DFT results

Task: estimate the RPBE result for Zn diffusion along the Σ5 (310)[001] symmetric tilt grain boundary in fcc Rh (remark: the same calculation in r2SCAN missed its lab check).
Answer: diffusion activation energy along [001], including any defect formation 1.96 eV

Q: What does GGA-PBEsol give for H diffusion along the Σ9 (221)[1-10] symmetric tilt grain boundary in bcc Mo (remark: the same calculation in r2SCAN missed its lab check)?
A: The diffusion activation energy along [1-10], including any defect formation is 0.54 eV, the diffusion activation energy along [11-4], including any defect formation is 0.77 eV, the activation energy in the easiest direction minus the bulk value is 0.38 eV and the Qgb,min − Q_bulk + E_seg is -0.55 eV.